{"compound": "hexagonal AlGe", "space_group": "P63/mmc", "method": "G₀W₀@r2SCAN", "inelastic lifetime τ of 2 eV electrons in the G0W0 approximation [fs]": 6.5, "inelastic mean free path of electrons at 2 eV from one-shot GW [nm]": 5.4, "inelastic mean free path of electrons at 5 eV from one-shot GW [nm]": 2.2, "G0W0 hole lifetime at 2 eV [fs]": 3.8, "inelastic scattering length of holes at 2 eV in the G0W0 approximation [nm]": 3.23}
{"compound": "Heusler Fe2VSi", "system": "element: Fe", "method": "r2SCAN, contact part", "Fermi contact field at the iron nucleus [T]": 0.80}